Within r²SCAN, CaZr(BO3)2 [R-3] is found to have a net moment of 0.00 μB per atom. NaGd4S5 [I4/m] was studied in r²SCAN, where its net moment equals 0.00 μB per atom.